Calculated properties

r2SCAN predicts that AgLiO<sub>2</sub> (space group C2/m, No. 12) has a calculated density of 5.62 g/cc and a ΔE vs. competing phases of 43 meV atom⁻¹.
r2SCAN+rVV10 predicts that RbSb<sub>2</sub>O<sub>3</sub>Br (space group Fmm2, No. 42) has a calculated density of 4.52 g/cc and a cohesive energy E<sub>c</sub> of 3.92 eV/atom.